Calculated properties

Q: What does rev-vdW-DF2 give for the step from cyclo[C(CHCH)CHCHCHCH]* and O* (initial state) to cyclo[C(CHC)CHCHCHCH]* and OH* (final state) on the Ru(0001) facet?
A: The C-H distance in the transition state (breaking bond) is 1.49 Å, the H-O distance in the transition state (forming bond) is 1.27 Å, the magnitude of the transition state's imaginary frequency (rigid slab) is 1633 cm-1, the net Bader charge on the adsorbate in the transition state is -1.44 e and the zero-point correction to the forward barrier is -0.14 eV.